r²SCAN gives ZrAl3-type Pd3Tl an average Bader volume of Pd of 16.3 Å3 and an average Bader volume of Tl of 17.3 Å3.
HSE gives C36H12F4N4 in P-1, triclinic a theoretical electronic band gap of 0.77 eV.